First-principles data

Q: What does RPBE//rev-vdW-DF2 give for atomic I adsorbed on Si-terminated C54-TiSi2(111) precovered with 3.9 (Cp) per nm² (1.82 nm² cell) (remark: the same calculation in rev-vdW-DF2 missed its lab check on clean surfaces; the surface itself rearranges; the layer has a lower arrangement that the search missed)?
A: The ΔE_ads (negative for stable adsorption) is -1.48 eV.

Task: estimate the r²SCAN+rVV10 on rescaled rev-vdW-DF2 geometries result for substitutional H at the Si site 4.2 Å below the Si-terminated (011) surface of MnP-type RhSi (cell axes b < a < c, H displaced to one side of the vacancy, counting the cost of forming it) (remark: the same calculation in rev-vdW-DF2 missed its lab check on pure metals).
Answer: substitutional formation energy of H on the Si site relative to ½ H2(g) and bulk Si 2.62 eV

Q: What does binary-encounter-Bethe (BEB) theory on G0W0 levels//ωB97X-D3(BJ) give for gaseous IrMeCl3 (name: trichloro(methyl)iridium) (remark: not checked against measurements)?
A: The ⟨σ_ion v⟩ for Maxwellian electrons at kT_e = 2 eV is 5e-16 m³/s, the ⟨σ_ion v⟩ for Maxwellian electrons at kT_e = 3 eV is 4.2e-15 m³/s, the ⟨σ_ion v⟩ for Maxwellian electrons at kT_e = 5 eV is 2.8e-14 m³/s and the ⟨σ_ion v⟩ for Maxwellian electrons at kT_e = 10 eV is 1.4e-13 m³/s.

Q: What does G0W0@ωB97X-D3(BJ)//ωB97X-D3(BJ) give for gaseous GaMe2(CH2Ph) (name: (benzyl)dimethylgallium)?
A: The ionisation energy of occupied level 1, counted from the highest, degenerate levels grouped is 8.1 eV.